Simulation summary

HSE06 gives a Ba–Ti defect pair (BaHf–TiHf) in monoclinic HfO2 (charge -1, spin 1/2, about C1 symmetry, nucleus: O with 3 Hf at 2.05 to 2.11 Å, 2.59 Å from the atom with the most spin) (remark: this charge is never the stable one) an isotropic part of the ¹⁷O hyperfine tensor of -8.54 MHz, a ¹⁷O anisotropic HFCC A_aniso (A∥ = A_iso + 2A_aniso) of -4.93 MHz, a ¹⁷O nuclear quadrupole coupling e²Qq/h of -0.72 MHz, a quadrupole asymmetry parameter of 0.66, a Voronoi atomic spin population ρ of 0.027 electrons and a s-orbital spin population in the atom's PAW sphere of 0.001 electrons.
HSE06 gives F on O's site next to S on O's site in α-quartz SiO2 (space group P3221) (charge 0, spin 1/2, about C1 symmetry, nucleus: O with 2 Si at 1.60 to 1.61 Å, 2.97 Å from the atom with the most spin) (remark: this charge is never the stable one) a local p-channel spin population (PAW-sphere projection) of 0.030 electrons.